Compound  Case  Theory  Remark  Result
interstitial C defect in the near-interface region of a SiO₂/4H-SiC(112̄0) stack  0.7 Å into the amorphous SiO2 from interface 2, bonded to 1 C + 1 O at charge +2, bonded to 1 O + 2 Si at charge -2  HSE  one site in one model; this method missed its lab check  A_iso(C1̄3) at the site of maximum spin density, q = -1 76.9 MHz
C interstitial near the amorphous Al₂O₃/amorphous InGaZn₄O₇ interface  5.7 Å into the amorphous InGaZn4O7 from interface 2, bonded to 3 O at charge +4, bonded to 1 In + 2 O at charge +2  HSE  one site in one model; its depth differs with its charge; this method missed its lab check  A_iso(C1̄3) at the site of maximum spin density, q = +3 544.3 MHz